First-principles data

formula	system	theory	remark	result
a free-standing (001) film of 6 cation layers cut from polar orthorhombic (Pca21) Hf0.5Zr0.5O2	polar axis c, Hf and Zr in alternate planes, 1×2 cell, with 2 × (OH⁻ added on the positive face and H⁺ added on the negative face), doped with 2 La for Hf and 1 O vacancy per 53 Å² cell, dopants in the outermost cation layer at the polarization's negative face	one-shot HSE06 on r²SCAN+rVV10 orbitals and geometries	not checked against measurements	energy to incorporate lanthanum from hexagonal La2O3 while expelling monoclinic HfO2 -0.803 eV per La
free-standing (101) slab of tetragonal (P42/nmc) HfO2 with 6 cation layers	indexed on a 3.6 × 3.6 × 5.2 Å cell, bare, doped with 1 La for Hf and 1 interstitial H per 45 Å² cell, dopants in the outermost cation layer	r²SCAN on r²SCAN+rVV10 geometries	not checked against measurements; the doped film is only metastable	dopant solution energy (H2O and hexagonal La2O3 consumed, monoclinic HfO2 formed) -2.415 eV per La; change in E_vac(dopant side) − E_vac(far side) due to doping -1.29 eV